* Bi3InSb2Te9 [Cm]: SevenNet-0+D3(BJ) (machine-learned potential) mean atomic volume 32 Å3/atom
* BaIrP [No. 198], Se substituting for P, 1 out of 8: r2SCAN meta-GGA average DOS within approximately ±0.4 eV of the Fermi level 0.264 states/eV per atom
* Mg3ZnO4 [No. 15], Na substituting for Mg (site 2 of 2), 1 out of 12: r2SCAN meta-GGA lattice parameter a 10.40 angstrom, b 5.966 angstrom, lattice parameter c 5.213 angstrom, mean dopant-site bond length (CN = 6) 2.225 angstrom, volumetric strain based on volume per atom 1.054 %
* Pb2CdO2Cl2 [No. 12], 2D sheet, number of layers: 2: optB88-vdW calculated direct gap E_g,dir 2.635 eV